Simulation summary

| formula | symmetry | case | functional | remark | smallest-magnitude principal value of the ¹⁷O hyperfine tensor [MHz] | intermediate-magnitude principal value of the ¹⁷O hyperfine tensor [MHz] | largest-magnitude principal value of the ¹⁷O hyperfine tensor [MHz] | core contribution to the ¹⁷O Fermi contact term [MHz] |
|---|---|---|---|---|---|---|---|---|
| monoclinic HfO2 | P21/c | Ba on Hf's site next to interstitial H, charge 0, spin 1/2, about C1 symmetry, nucleus: O with 3 Hf at 2.05 to 2.12 Å, 2.65 Å from the atom with the most spin | HSE06 | this charge is never the stable one | -2.22 | -2.36 | -15.2 | 3.40 |
| alpha-Al2O3 | R-3c | Hg on Al's site, charge 0, spin 1/2, about C1 symmetry, nucleus: O with 3 Al at 1.83 to 1.96 Å and 1 Hg at 2.28 Å, 2.69 Å from the atom with the most spin | HSE06 | - | 0.89 | 1.00 | -42.7 | 12.0 |
| monoclinic ZrO2 | P21/c | Nb on Zr's site next to a vacancy of O, charge -1, spin 1, on the O site with 4 Zr at a mean 2.21 Å, about C1 symmetry, nucleus: O with 3 Zr at 2.14 to 2.23 Å and 1 Nb at 2.25 Å, 2.25 Å from the atom with the most spin | HSE06 | - | -0.42 | 0.71 | 4.23 | 0.82 |
| rocksalt MgO | - | Mn incorporated on the Mg sublattice (Mn_Mg), charge 0, spin 5/2, about Oh symmetry, nucleus: O with 5 Mg at 2.06 to 2.11 Å and 1 Mn at 2.16 Å, 2.16 Å from the atom with the most spin, mean of 6 alike | HSE06 | - | -7.13 | -7.13 | -10.6 | 1.16 |
| alpha-quartz SiO2 | P3221 | S on O's site next to Sn on Si's site, charge +3, spin 1/2, about C1 symmetry, nucleus: O with 2 Si at 1.62 Å, 2.86 Å from the atom with the most spin | HSE06 | - | -11.5 | -11.5 | -21.2 | 2.23 |